Formula & Symmetry & Case & Theory & Remark & Result \\
\hline
2×1-reconstructed Ge(100) with each dimer atom terminated by one H & - & reaction Ge-H* + AlMe2(OiPr) → Ge-Me* + AlHMe(OiPr) (ligand's swap with surface hydrogen), periodic surface cell, 1.28 nm² & transition-state theory on rev-vdW-DF2//r2SCAN+rVV10 & not checked against measurements & log10 of the rate constant of crossing the barrier in s⁻¹ (from the adsorbed state, 100 °C) -2.5; log10 of the rate constant of crossing the barrier in s⁻¹ (from the adsorbed state, 200 °C) 0.5; log10 of the rate constant of crossing the barrier in s⁻¹ (from the adsorbed state, 300 °C) 2.5; log10 of the rate constant of crossing the barrier in s⁻¹ (from the adsorbed state, 400 °C) 3.9 \\
amorphous InGaZnO₄ containing one interstitial O₂ molecule & - & mean of void-adjacent sites & HSE06 (relaxed in HSE06) & a learned potential made the glass; not checked against measurements; it may sooner change its charge at most sites; a lower hop is often missed; one hop doesn't show how mobile it is; the sites that gave a value needn't be typical & lowest single-hop barrier (charge 0, O2 moves to another place) 1.87 eV \\
atomic O on the (110) facet of CoAl terminated by both Al and Co, precovered with 3.3 Al(CH₃) per square nanometre & - & cell cross-section 0.91 nm^2 & RPBE//rev-vdW-DF2 & the same calculation in rev-vdW-DF2 missed its lab check on clean surfaces; the program warned about an electronic state & formation energy (against H2O(g) and H2(g)) -0.46 eV; change in adsorption energy from the clean surface (positive if weaker) -0.15 eV \\
Ni(dmap)2 adsorbed on Al/Ni-terminated NiAl(110) precovered with 21.9 Ni per nm² & - & 1.64 nm² cell, dmap: 1-dimethylamino-2-propoxide & rev-vdW-DF2 & this method missed its lab check on clean surfaces & adsorption energy (negative if bound) -2.77 eV \\
Al3Ti & I4/mmm & free-standing 1.58 nm diameter [100] nanowire, D022 structure, 48 atoms per repeat, as Al36Ti12 & PBEsol on rescaled r2SCAN geometries & this method missed its lab check on elements' work functions & work function 4.08 eV \\
Nb4N3 & I4/mmm & Ta migration by the interstitial mechanism & optB86b-vdW on r2SCAN geometries & not checked against measurements & migration barrier (within the (001) plane) 1.04 eV; upper bound on the migration barrier (in all three dimensions) 3.04 eV; solution energy at the highest saddle (against bulk Ta) 8.51 eV; energy of the true interstitial above the lowest form, where it takes a host atom's site 0.26 eV; migration barrier as a true interstitial, never resting on a host atom's site 2.77 eV \\
gaseous SiH3(OPh) & - & name: (phenoxy)silane & G0W0@ωB97X-D3(BJ)//ωB97X-D3(BJ) & not checked against measurements & binding energy of occupied level 17 (counted from the highest, with levels of like energy grouped) 20.4 eV; binding energy of occupied level 18 (counted from the highest, with levels of like energy grouped) 23.6 eV; binding energy of occupied level 19 (counted from the highest, with levels of like energy grouped) 26.4 eV; binding energy of occupied level 20 (counted from the highest, with levels of like energy grouped) 31.9 eV \\
alpha-quartz SiO₂ & P3₂21 & C_O–Kᵢ pair, charge 0, spin 1/2, about C1 symmetry, nucleus: Si with 3 O at 1.61 to 1.62 Å and 1 C at 1.82 Å, 1.82 Å from the atom with the most spin & PBEsol on HSE06 geometries & - & net spin on the atom (in its Voronoi cell) 0.014 electrons \\